compound & system & method & remark & ¹⁷O quadrupole coupling constant (C_Q) [MHz] \\
\hline
amorphous InGaZnO4 of low density (5.53 g/cm³) & O atom (bonded to 2 In and 2 Ga; 3.89 Å from the defect) at an O vacancy holding one H (charge +1; as H on metal; the missing O was bonded to 2 In, 1 Ga and 1 Zn; nearest metals Ga at 1.7 Å, Zn at 2.0 Å, In at 2.6 Å, In at 2.9 Å and Ga at 3.2 Å) & LAK on r²SCAN geometries & such values missed their lab check; a learned potential made the glass & -2.43 \\